VSi2 [P6222], slip by 1/3[11-20] on (0001), between atomic planes 2.11 Å apart by r²SCAN (remark: not checked against measurements; this method probably overstates the magnetism) -> maximum restoring stress, relaxation along the plane normal only 29.28 GPa